Calculated properties

* GaAs [F4̄3m], full screw dislocation, Burgers vector 1/2⟨110⟩, line along ⟨110⟩, core structure: glide set, reconstructed with a double period, dipole array with cores 20 Å apart: HSE06 on r2SCAN geometries (remark: not checked against measurements) dislocation line energy (core + elastic) 0.797 eV/Å